* rhombohedral Sb2Te3 in R-3m, temperature: 600: a constant relaxation time in r2SCAN with spin-orbit coupling Seebeck coefficient without doping at 600 K 72 μV/K
* Cu2 Se4 Sn1 Zn1 in Pmm2, temperature: 600: a constant relaxation time in r2SCAN with spin-orbit coupling Seebeck coefficient without doping at 600 K -53 μV/K
* Hf2 Ni1 S4 in Cm, temperature: 600: a constant relaxation time in r2SCAN with spin-orbit coupling Seebeck coefficient without doping at 600 K -32 μV/K
* Nd1 O1 Sb1 Zn1 in P4/nmm, temperature: 600: a constant relaxation time in r2SCAN with spin-orbit coupling Seebeck coefficient without doping at 600 K -90 μV/K